{"compound": "CdBeZn2Se2Te2", "space_group": "Cmm2", "method": "SevenNet-0+D3(BJ) (machine-learned potential)", "energy of formation [eV per atom]": -0.48}
{"compound": "GeSi2O6", "space_group": "C222, No. 21", "system": "-1.5% biaxial strain in the (001) plane", "method": "hybrid DFT (HSE06)", "theoretical band gap [eV]": 6.55}
{"compound": "SrCaTi2O6", "space_group": "Cmcm", "system": "+2% biaxial strain in the (001) plane, other dimensions held", "method": "DFT (PBE)", "energy relative to the unstrained cell [meV/atom]": 10.68, "mean in-plane stress, positive in tension [GPa]": 7.273}
{"compound": "MoSeTe", "space_group": "R3m, No. 160", "method": "vdW-DF2", "elastic constant C13 [GPa]": 18.72, "elastic constant C33 [GPa]": 55.87, "elastic constant C44 [GPa]": 13.59, "Poisson's ratio (Hill average)": 0.273}